DFT results

According to LAK on r2SCAN geometries, a Ga atom (with a share of the trapped electrons; neighbours O at 1.91, 1.92 and 1.94 Å; nearest metal Zn at 2.51 Å; 1.72 Å from the defect) at an O vacancy holding one H (charge -1; as H on metal; the missing O was bonded to 1 Ga and 2 Zn; nearest metals Zn at 1.6 Å, Ga at 1.7 Å, Zn at 2.1 Å, Zn at 2.8 Å and Zn at 3.7 Å) in InGaZnO₄ in a low-density amorphous state at 5.24 g/cm³ (remark: such values missed their lab check; a learned potential made the glass; it may ionize in a larger cell; metals trap two of the electrons, and in HSE06 such forms are almost never as stable as charge +1) has a ⁷¹Ga quadrupolar coupling constant C_Q of -19.8 MHz and an asymmetry parameter η of the electric field gradient tensor of 0.59.